DFT results

Zr3N4 [R-3m], -0.8% biaxial strain in the (0001) plane by PET-OMAD-S (machine-learned potential) -> isotropic average of the lattice thermal conductivity tensor at room temperature 9.968 W/m-K, κph(300 K) perpendicular to the c axis 11.25 W/m-K, κph ∥ c at room temperature 7.402 W/m-K, mean κ_lat of the monoisotopic crystal at room temperature 10.14 W/m-K
2H-GaCuO2 [P63/mmc] by GGA-PBEsol -> isotropic average of the lattice thermal conductivity tensor at room temperature 28.38 W/m-K, κph(300 K) perpendicular to the c axis 21.75 W/m-K, κph ∥ c at room temperature 41.66 W/m-K, mean κ_lat of the monoisotopic crystal at room temperature 28.92 W/m-K
chalcopyrite CuBSe2 [I-42d], -3% uniaxial strain along [001] by PET-OMAD-S+D3(BJ) (machine-learned potential) -> isotropic average of the lattice thermal conductivity tensor at room temperature 7.966 W/m-K, κph(300 K) perpendicular to the c axis 7.877 W/m-K, κph ∥ c at room temperature 8.144 W/m-K, mean κ_lat of the monoisotopic crystal at room temperature 8.379 W/m-K
Hg5 Se1 Te4 [Imm2, No. 44] by r²SCAN (remark: doubtful) -> isotropic average of the lattice thermal conductivity tensor at room temperature 0.574 W/m-K, mean κ_lat of the monoisotopic crystal at room temperature 0.574 W/m-K; vs experiment: HgTe0.8Se0.2 (alloy, zincblende, F-43m): thermal conductivity = 0.66 W/(m K) (polycrystal, 293 K, lattice part)
Be5 O6 Zn1 [P31m, No. 157] by GGA-PBEsol -> isotropic average of the lattice thermal conductivity tensor at room temperature 46.32 W/m-K, κph(300 K) perpendicular to the c axis 44.57 W/m-K, κph ∥ c at room temperature 49.80 W/m-K, mean κ_lat of the monoisotopic crystal at room temperature 48.07 W/m-K
Ba1 K1 Na1 Sn1 [F-43m, No. 216] by r²SCAN -> isotropic average of the lattice thermal conductivity tensor at room temperature 0.837 W/m-K, mean κ_lat of the monoisotopic crystal at room temperature 0.840 W/m-K
CsLiCdS2 [P3m1] by r²SCAN -> isotropic average of the lattice thermal conductivity tensor at room temperature 2.333 W/m-K, κph(300 K) perpendicular to the c axis 2.365 W/m-K, κph ∥ c at room temperature 2.268 W/m-K, mean κ_lat of the monoisotopic crystal at room temperature 2.345 W/m-K
Zn6SeO5 [P31m] by GGA-PBEsol -> isotropic average of the lattice thermal conductivity tensor at room temperature 10.87 W/m-K, κph(300 K) perpendicular to the c axis 10.62 W/m-K, κph ∥ c at room temperature 11.37 W/m-K, mean κ_lat of the monoisotopic crystal at room temperature 11.33 W/m-K
Al1 As1 Ga1 Sb1 [Pmm2, No. 25], biaxially strained by -0.5% in the (001) plane by PET-OMAD-S (machine-learned potential) -> isotropic average of the lattice thermal conductivity tensor at room temperature 29.26 W/m-K, mean κ_lat of the monoisotopic crystal at room temperature 29.69 W/m-K
Ge1 O8 Ti3 [C222, No. 21] by GGA-PBEsol -> isotropic average of the lattice thermal conductivity tensor at room temperature 11.42 W/m-K, mean κ_lat of the monoisotopic crystal at room temperature 11.49 W/m-K
Ag1 In1 S1 Se1 [I2_12_12_1, No. 24] by PET-OMat-S (machine-learned potential) -> isotropic average of the lattice thermal conductivity tensor at room temperature 1.097 W/m-K, mean κ_lat of the monoisotopic crystal at room temperature 1.100 W/m-K
Cd5STe4 [I-4m2] by PET-OMAD-S (machine-learned potential) -> isotropic average of the lattice thermal conductivity tensor at room temperature 3.742 W/m-K, κph(300 K) perpendicular to the c axis 4.186 W/m-K, mean κ_lat of the monoisotopic crystal at room temperature 3.788 W/m-K
ScGaAl2N4 [P4mm], at 2 GPa by PET-MAD-S 1.6 (machine-learned potential) -> isotropic average of the lattice thermal conductivity tensor at room temperature 8.162 W/m-K, κph(300 K) perpendicular to the c axis 8.471 W/m-K, κph ∥ c at room temperature 7.543 W/m-K, mean κ_lat of the monoisotopic crystal at room temperature 8.178 W/m-K
Pd1 Rb2 Te2 [Immm, No. 71] by PET-OMAD-S (machine-learned potential) -> isotropic average of the lattice thermal conductivity tensor at room temperature 1.127 W/m-K, mean κ_lat of the monoisotopic crystal at room temperature 1.132 W/m-K
Mg3 O4 Zn1 [Imm2, No. 44], at 8 gigapascals by r²SCAN -> isotropic average of the lattice thermal conductivity tensor at room temperature 34.49 W/m-K, mean κ_lat of the monoisotopic crystal at room temperature 36.07 W/m-K
Cd3 S2 Te1 [P6_3mc, No. 186] by PET-OMAD-S (machine-learned potential) -> isotropic average of the lattice thermal conductivity tensor at room temperature 3.145 W/m-K, κph(300 K) perpendicular to the c axis 3.406 W/m-K, κph ∥ c at room temperature 2.623 W/m-K, mean κ_lat of the monoisotopic crystal at room temperature 3.200 W/m-K